Computed values

Mn-Al-Pd compound Mn₂AlPd₉ (P3̄m1) by PBEsol+SOC (remark: doubtful: it includes the strain energy of another functional's geometry) → mixing enthalpy with respect to Pm3̄m MnPd₃ and Pm3̄m AlPd₃ -2.332 meV atom⁻¹
Mn-Al-Pd compound MnAl₂Pd₉ (P3̄m1) by r2SCAN (remark: doubtful: the cell and its end members may not have kept one structure) → mixing enthalpy with respect to Pm3̄m MnPd₃ and Pm3̄m AlPd₃ 0.963 meV atom⁻¹